With HSE, we obtain for SrFeIrSe6 (P312) (remark: doubtful) a bulk modulus of 63 GPa.
With PET-MAD-S 1.6 (machine-learned potential), we obtain for dinickel boride (I4/mcm) (external pressure of 1.5 GPa) (remark: without LO-TO splitting) a highest optical phonon frequency at Γ of 489 cm⁻¹.
Calculations on In5B2PSb6 (R3m) with GGA-PBEsol yield an electronic density of states near the Fermi level (within about 0.4 eV) of 0.109 states/eV per atom.
With r²SCAN, we obtain for TiRhSi (P63/mmc) a calculated VBM–CBM gap of 0.00 eV.